Calculations on one Ar atom in Si52N56H16 model of Si-rich a-SiN:H with 13% hydrogen content (at one cell's lowest site, centred 2.47 Å from the nearest atom of the undisturbed glass, closest contact Ar to H 2.62 Å, at rest) with r2SCAN+rVV10 (remark: the glass is a bond-switching model) yield a highest harmonic frequency from the guest-only partial Hessian of 160 cm-1, a 2nd highest harmonic vibrational wavenumber of the guest in the rigid glass of 100 cm-1 and a guest harm. vib. freq. (3rd highest, glass fixed) of 80 cm-1.
With HISS + transition-state theory with a kT/h prefactor, we obtain for a near-interface Si dangling bond with one Ge and two Si back-bonds at SiO2-covered Si0.75Ge0.25(110) strained to Si (0.8 Å into the Si0.75Ge0.25 from interface 2, total charge 0, reaction: Si• + H2O → Si-OH + H) (remark: one path at one site in one model; the bonds that change differ from those named; the released atom ends up bonded, not free; an end point may not be fully relaxed; not checked against measurements) a zero-point-corrected log10 of the reverse reaction rate in s⁻¹ at 125 °C of 7.1 and a zero-point-corrected log10 of the reverse reaction rate in s⁻¹ at 400 °C of 9.7.
With r²SCAN, we obtain for substitutional Sn on the Ga site neighboring substitutional Be on the Ga site (Sn_Ga–Be_Ga) in zinc-blende gallium arsenide (charge 0) an As Bader charge (one atom, 1.4 Å from the defect center) of -0.86 e, an As Bader charge (mean of 2 atoms, 3.0 Å from defect centre) of -0.91 e, an As Bader charge (mean of 2 atoms, 3.3 Å from defect centre) of -0.67 e, an As Bader charge (one atom, 4.1 Å from the defect center) of -0.91 e, a Ga Bader charge (mean of 2 atoms, 4.4 Å from defect centre) of 0.66 e and an As Bader charge (one atom, 4.4 Å from the defect center) of -0.67 e.
Calculations on N_i diffusion in RuTi in Pm-3m (at the highest saddle for diffusion in three dimensions, N next to 2 Ti and 4 Ru) with r²SCAN yield a N Bader charge of -1.32 e and a QTAIM atomic basin volume of N of 8.6 Å^3.
Calculations on an ordinary bond between two As atoms in the near-interface region of Al2O3 on (001)-oriented, As-terminated GaAs (1.0 Å into the GaAs from interface 1, the upper As-terminated (001) face of GaAs against Al2O3, total charge +1, reaction: among the atoms of As-H-As, a step that breaks As-As and As-H and forms As-As and As-H) with HSE06 + transition-state theory with a kT/h prefactor (remark: one path at one site in one model; a more direct path may be much lower; not checked against measurements) yield a log10 of the ZPE-corrected forward rate constant in s⁻¹ at 125 °C of 1.4, a log10 of the ZPE-corrected forward rate constant in s⁻¹ at 400 °C of 6.3, a zero-point-corrected log10 of the reverse reaction rate in s⁻¹ at 125 °C of -2.7 and a zero-point-corrected log10 of the reverse reaction rate in s⁻¹ at 400 °C of 3.9.
With r2SCAN+rVV10, we obtain for polar orthorhombic ZrO2 with Ti substituting for 12.5% of the cations ((111) film at +2% biaxial strain, one quasi-random Zr28Ti4O64 cell, uniform polarization reversal with the polar and spacer layers swapping roles) (remark: the polar phase is strongly distorted; the band's highest image may be no saddle) a transition-state cell volume normalized per cation site of 34.04 Å^3 and a theoretical band-gap energy (at the transition state) of 3.51 eV.
Calculations on surface Al(CH3)3 splitting into Al(CH3)2 and CH3, all adsorbed, on Al/Ni-terminated NiAl(110) precovered with 3.7 C5H5 (Cp) per nm² (1.64 nm² cell) with rev-vdW-DF2 (remark: this method missed its lab check on clean surfaces' barriers; an adsorbed state may be short-lived; the barrier may be too high, as the path starts above the reactants' lowest state; the saddle has no imaginary mode on a rigid slab; the saddle is mainly another motion than the bond's breaking) yield an activation energy of the reverse reaction from the separately adsorbed products of 0.93 eV.
Calculations on InAs (F-43m) at a substitutional Hg doping level of 5.6×10²⁰ cm⁻³ (In-site dopant fraction x = 3.12%) (periodic array of neutral dopants, at the undoped r2SCAN+rVV10 lattice) with r²SCAN (remark: not checked against measurements) yield a spin–orbit coupling (SOC) contribution to the depth of EF below the valence band top for the pure host with rigid bands at the same hole density of 0.095 eV.